Compound & Space group & Method & Result \\
\hline
RhBiTe & P2₁/c & r2SCAN meta-GGA & ε1 at 633 nm 11; dielectric loss factor ε″ at 633 nm wavelength 26 \\
AgMn₂Sc₆ & Immm & r2SCAN meta-GGA & smallest manganese–manganese separation d_min 2.44 Å; Sc–Mn nearest-neighbor distance 2.65 Å; Sc–Ag nearest-neighbor distance 2.92 Å \\
C12H10Cl2HgN2 & P-1 & HSE06 hybrid DFT & calculated Eg 2.91 eV \\
MnYNaBr₆ & P3̄1c & r2SCAN+U+rVV10 & average volume per atom 29.9 A^3/atom \\
Pd6AuAl2 & Fmmm & r2SCAN meta-GGA & bulk resistivity times mean free path along the axis where the product is largest 11.8 ×10⁻¹⁶ Ω m² \\
AuPtBa₂ & Amm2 & r2SCAN meta-GGA & avg. Bader vol. (Ba) 28.4 Å3; avg. Bader vol. (Pt) 35.3 Å3; avg. Bader vol. (Au) 33.9 Å3 \\
AuFe₂TlBr₈ & P1̄ & r2SCAN+U+rVV10 & electron DOS effective mass 15 m_0; NC (300 K) 1.5e+21 per cm³; splitting between the lowest CB and the next like-spin CB 0.02 eV; effective mass (holes) 3.0 m_0; valence-band density-of-states effective mass 3.4 m_0; NV (300 K) 1.6e+20 per cm³ \\
In₂Au₅Sr & Immm & r2SCAN meta-GGA & absolute value of the nuclear quadrupole coupling constant of indium 213 MHz; highest-frequency In NQR line 33.8 MHz \\
NbSc₂Ba₃O₉ & P3̄m1 & r2SCAN meta-GGA & Nb–O nearest-neighbor distance 2.00 Å; Sc–O nearest-neighbor distance 2.08 Å; Ba–O nearest-neighbor distance 2.91 Å \\
MgCu₂GeSe₄ & I4̄2m & r2SCAN meta-GGA & ∂Eg/∂p 59.0 meV/GPa; calculated derivative of the band gap with respect to ln V -3.73 eV; calculated V(∂Eg^dir/∂V) -3.73 eV; inverse volume compressibility 63.2 GPa \\
nickel metaborate & I4̄2d & r2SCAN+U & energy separation between the spin-up and spin-down valence band maxima 0.22 eV; CBM offset between the two spin channels 0.17 eV \\
Hg3PuO2F6 & Cmmm & r2SCAN+rVV10 & per-atom electron population of the occupied O(2p) states 5.1; DOS-weighted average of E − E_VBM over occupied O 2p states -2.69 eV; per-atom electron population of the occupied F(2p) states 5.5; DOS-weighted average of E − E_VBM over occupied F 2p states -3.80 eV \\
Sr5Cr2N6 & C2/c & r2SCAN meta-GGA & elastic constant C11 148 GPa; elastic constant C12 62.9 GPa; elastic constant C13 46.3 GPa; elastic constant C22 109 GPa; elastic constant C23 72.3 GPa; elastic constant C33 158 GPa \\
InMg₂LaGe & I4mm & r2SCAN meta-GGA & per-atom electron population of the occupied In(5p) states 2.9; mean energy of the filled indium 5p states measured from the Fermi level -2.23 eV; per-atom electron population of the occupied Ge(4s) states 1.5; mean energy of the filled germanium 4s states measured from the Fermi level -8.85 eV; per-atom electron population of the occupied Ge(4p) states 3.6; mean energy of the filled germanium 4p states measured from the Fermi level -2.67 eV \\
AuAg₄Pd₅ & P4/mmm & r2SCAN meta-GGA & bulk resistivity times mean free path along the axis where the product is largest 14.2 ×10⁻¹⁶ Ω m² \\
SrRuPdGe2 & I-4m2 & r2SCAN meta-GGA & EFG Vzz (Ge) -7.09 ×10²¹ V/m²; asymmetry parameter η of the Ge EFG tensor 0.66; absolute value of the nuclear quadrupole coupling constant of germanium 33.6 MHz; highest-frequency Ge NQR line 5.40 MHz \\
NpHgCl₃ & P1̄ & r2SCAN+rVV10 & electron DOS effective mass 10 m_0; NC (300 K) 8.5e+20 per cm³; splitting between the lowest CB and the next like-spin CB 0.02 eV; effective mass (holes) 30 m_0; valence-band density-of-states effective mass 11 m_0; NV (300 K) 9e+20 per cm³ \\
MoVY₂Si₂C & Cm & r2SCAN meta-GGA & Drude plasma frequency 2.49 eV; rms band velocity at the Fermi level 3.08 ×10⁵ m/s; figure of merit ρ0λ 26.6 ×10⁻¹⁶ Ω m²; ωp,min 2.23 eV; max. plasma freq. 2.63 eV; ρλ along the most favorable axis 24.5 ×10⁻¹⁶ Ω m² \\
AgGeSbO₅ & C2/c & r2SCAN meta-GGA & VB1–VB2 splitting 0.01 eV \\
Ru₄Mg₁₇Y₂ & I4̄2m & r2SCAN meta-GGA & formation energy -0.04 eV atom⁻¹ \\
PdYCa & I4mm & r2SCAN meta-GGA & ε1 at 633 nm -8.1; dielectric loss factor ε″ at 633 nm wavelength 8.5 \\
Al₂ZnPd₅ & Pbam & r2SCAN meta-GGA & ε1 at 633 nm -12; dielectric loss factor ε″ at 633 nm wavelength 23 \\
NaCa2PuBr8 & P2/m & r2SCAN+rVV10 & Pu spin moment magnitude (with SOC) 4.63 Bohr magnetons; total spin magnetic moment with spin-orbit coupling 4.85 μB per formula unit \\
Mn₄Ta₅P₄ & I4/m & r2SCAN meta-GGA & mean net atomic charge of Ta from Bader analysis 1.05 e; mean net atomic charge of Mn from Bader analysis 0.27 e; mean net atomic charge of P from Bader analysis -1.58 e \\